compound, space group, case, functional, lowest optical phonon at the zone centre (negative if imaginary) [cm⁻¹], mean electronic relative permittivity, long-wavelength refractive index (mean over directions)
Zn₃CaSeTe₃, R3m, -0.8% biaxial strain in the (0001) plane, r2SCAN, 20.08, 6.534, 2.556